DFT results

We ran DFT (PBEsol) on a sheet of BiScSeTe2 (+2.4% uniaxial strain along a shortest lattice vector) and found that its ionisation energy is 5.46 eV.

When Sc3Co13B2 [#191] is calculated with DFT (PBE), the enthalpy of formation is -0.24 eV atom⁻¹.

When ordered Mg0.25Zn0.75O [#121] (+1.5% biaxial strain in the (001) plane, other dimensions held) is calculated with DFT (PBE), the strain energy is 4.127 meV per atom and the direction-averaged in-plane stress σ_ip (positive for tension) is 3.725 GPa.

We ran B3LYP on ordered Si0.5Ge0.5 [#51] and found that its calculated electronic band gap is 1.75 eV. Experiment gives Si0.5Ge0.5 (alloy, amorphous) an optical gap of 1.43 eV (film, hydrogenated a-Si,Ge:H, about 50 at.% Ge, magnetron sputtered, Tauc plot).